First-principles data

According to r2SCAN+rVV10, orthorhombic YSbTe in Pnma has a 4d orbital population per Y atom (occupied states) of 2.0, a 5s orbital population per Sb atom (occupied states) of 1.7, a centroid of the occupied Sb 5s PDOS (E_VBM = 0) of -9.41 eV, a 5p orbital population per Sb atom (occupied states) of 3.4, a centroid of the occupied Sb 5p PDOS (E_VBM = 0) of -3.10 eV and a 5s orbital population per Te atom (occupied states) of 1.7. According to DFT (r2SCAN), rhombohedral Au4Zn2AlSn in R-3m has an ε′(633 nm) of -22 and an imaginary part of the dielectric function at 633 nm of 14.